Simulation summary

compound & space group & theory & color coordinate L* & CIELAB a* & CIELAB yellow-blue coordinate b* & CIELAB chroma \\
\hline
LaRhPN & P4/nmm & r2SCAN meta-GGA & 60 & 3 & -5 & 6 \\